| crystal | symmetry | system | method | remark | result |
|---|---|---|---|---|---|
| Mn₃Al₅ | Cmmm, #65 | (001) biaxial strain, ε = +1.5% | AM05 | - | density of states within about 0.4 eV of the Fermi level 0.562 states/eV per atom; largest spin moment on one atom 2.439 μB |
| Zr₁₀Cu₄InGa | Cmmm, #65 | pressurized to 15 GPa | vdW-DF3-opt2 | - | density of states within about 0.4 eV of the Fermi level 0.764 states/eV per atom |
| SrNiYTaO₆ | F-43m, #216 | - | B3LYP | - | magnetic moment 0.20 μB/atom |
| Na₂FeC₅N₆H₄O₃ | Pnnm, #58 | (001) biaxial strain, ε = -2% | PBEsol | - | longest distance from Na to its first shell of neighbours 2.502 Å; strain normal to the (001) plane 1.616 % |
| Au₆InSn | Cmmm, #65 | - | optB88-vdW | - | density of states within about 0.2 eV of the Fermi level 0.364 states/eV per atom |
| Ti2PtAl3 | Cmmm | +3% shear strain between [100] and [010] | PBEsol+DMFT | - | largest lasting moment of a d shell in the paramagnet 0.280 μB; largest instantaneous moment of a d shell 1.648 μB; mass enhancement of the quasiparticles 1.240 |
| MgHfN₂ | P3m1, #156 | (11-20) in-plane biaxial strain of -1.5%, no out-of-plane cell relaxation | PET-MAD-S 1.6 (machine-learned potential) | - | energy relative to the unstrained cell 7.789 meV/atom; mean in-plane stress, positive in tension -6.956 GPa |
| TaMoSSe3 | P-3m1 | at 8 GPa | r²SCAN+D3(BJ) | - | density of states within about 0.4 eV of the Fermi level 0.326 states/eV per atom; shear modulus (Hill average) 50.91 GPa; Young's modulus (Hill average) 130.8 GPa; elastic constant C11 226.9 GPa; elastic constant C12 78.11 GPa; elastic constant C13 40.64 GPa |
| CdTlN₃O₆ | R3, #146 | - | DD-RSH-CAM | - | calculated smallest direct gap 6.125 eV |
| Nb₃Ru₄Ni | I4/mmm, #139 | - | MS1 | doubtful: it includes the strain energy of another functional's geometry | formation energy -0.22 eV/atom |
| Pt2NiAl3 | P-4m2 | - | r2SCAN | - | density of states within about 0.4 eV of the Fermi level 0.477 states/eV per atom |
| Cu₃Ni₂ | P-3m1, #164 | - | mBEEF | doubtful: it includes the strain energy of another functional's geometry | formation energy 0.29 eV/atom |